DFT results

1. bare Ta(110), reaction aniline → NHPh* + H* (by N-H scission), 1.23 nm² cell, gas at 10 Pa: transition-state theory on optB88-vdW//r²SCAN+rVV10 (remark: r2SCAN+rVV10 missed its lab check on sticking probabilities; with estimated vibrations) log10 of the net rate per site in s⁻¹ at 150 °C, ignoring competing reactions 4.4, log10 of the net rate per site in s⁻¹ at 250 °C, ignoring competing reactions 4.4, log10 of the net rate per site in s⁻¹ at 350 °C, ignoring competing reactions 4.3, log10 of the net rate per site in s⁻¹ at 450 °C, ignoring competing reactions 4.3